PBEsol ΔSCF on r2SCAN+rVV10 geometries gives a Cl atom (in Cl3Zr; bonded to Zr, and to Al of the surface) of reacted ZrCl4 (split into Cl3Zr (on Al and O) and Cl (on Al)) on bare amorphous Al2O3 (coverage 0.90 per nm²) (remark: not checked against measurements; one small patch, and a learned potential made the glass; other products may be lower) a core-level Cl 2p3/2 binding-energy shift (relative to Cl bonded to Zr in gaseous ZrCl4) of -0.01 eV. HSE06 (partly with r2SCAN force constants) + T-matrix and Boltzmann transport gives H on P's site in zinc-blende BP (space group F-43m) (charge -1, 1 unpaired electron, H relaxed off the site, no free-carrier scattering) (remark: the same calculation in r2SCAN missed its lab check on dopants that give free carriers; leaves out scattering by the defect's spin or reorientation; from a small supercell, whose images affect the defect strongly) a lattice thermal conductivity at 300 K (1e17 defects/cm³) of 533 W/(m K), a lattice thermal conductivity at 300 K (1e18 defects/cm³) of 510 W/(m K), a lattice thermal conductivity at 300 K (1e19 defects/cm³) of 382 W/(m K) and a lattice thermal conductivity at 300 K (1e20 defects/cm³) of 166 W/(m K). LC-ωPBE-D3(BJ)/SMD//B3LYP-D4 gives Sn-O bond breaking by H2O in the water-solvated Sn(OH)-OSnOH cluster model of SnO (hydrolyzed in pure water, 3 more waters included explicitly) (remark: this method missed its lab check; the change with temperature is unreliable; rough, as its top isn't a saddle; the metal has fewer neighbors than in many solids, so may react far more easily than its film; the metal may hold too few waters; ωB97M-V's barriers on metals are below measured ones; forms with a further bridge, which can be much lower, were left out) a log10 of the Eyring rate per bond in s⁻¹ (80 °C, in pure water) of 9.8 and a log10 of the Eyring rate per bond in s⁻¹ (160 °C, in pure water) of 10.5. PBEsol on HSE06 geometries predicts that W in an interstitial position in zinc-blende GaAs (charge +2, spin 1, about C3v symmetry, nucleus: As with 4 Ga at 2.50 to 2.53 Å and 1 W at 2.78 Å, 2.78 Å from the atom with the most spin, mean of 3 alike) has a quadrupole coupling eQVzz/h of ⁷⁵As of 26.7 MHz and a net spin on the atom (in its Voronoi cell) of 0.088 electrons. HSE06 gives Al on S's site in free-standing monolayer 1T-HfS2 (remark: a shallow level, mostly set by the cell's size; depends on the cell's size; such values missed their lab check) a transition level above valence band (+1/0) of 1.93 eV, a transition level below conduction band (+1/0) of 0.25 eV and a transition level relative to the vacuum level (+1/0) of -5.13 eV. r2SCAN+rVV10//rev-vdW-DF2 predicts that the reaction SiH3CH3* → SiH2CH3* + H* on Ni/Si-terminated NiSi(111) precovered with 0.6 iPr-dad per nm² (1.54 nm² cell, iPr-dad: 1,4-diisopropyl-1,4-diazabutadiene) (remark: the same calculation in rev-vdW-DF2 missed its lab check on clean surfaces' barriers; the saddle is mainly another motion than the bond's breaking) has a reverse activation barrier from the separately adsorbed products of 1.61 eV and an energy of the transition state relative to the gas-phase reactant of -0.23 eV. r2SCAN (VASP) gives Se_Si at the ISF on the (111) plane in SiC (space group F-43m) (charge state 0) (remark: the charge may not stay on the guest) a relaxation volume (far from the fault) of 2.2 Å³. r2SCAN gives the Cu–Li complex (Cu$_\text{Zn}$–Li$_\text{i}$) in B4 ZnO (charge 0, Cs symmetry, local vibrational mode: the 3rd highest of 7) (remark: its lab check passed, but had no case like this) a harmonic wavenumber of 629 cm-1, a harmonic wavenumber (⁶Li in place of ⁷Li at the defect's Li) of 642 cm-1 and a harmonic wavenumber (¹⁸O in place of ¹⁶O at an O 2.13 Å from the defect's Li) of 614 cm-1.